Within r2SCAN with HSE06 band edges, gadolinium on the lanthanum site in rhombohedral LaAlO3 in R-3c (remark: a lower state may be missing) is found to have an only thermodynamically stable charge state of 0.00 e.
Oxygen on the sulfur site in Zn4SeS3 in P-43m (an ordered alloy) was studied in HSE06 hybrid DFT, where its only thermodynamically stable charge state equals 0.00 e.